First-principles data

hybrid DFT (HSE06) predicts that chalcopyrite SnZnSb2 has a formation enthalpy of -0.12 eV atom⁻¹.